Computed values

compound	method	energy relative to the C2/c structure [meV/atom]
alpha-quartz silica	DFT-PBE	6.30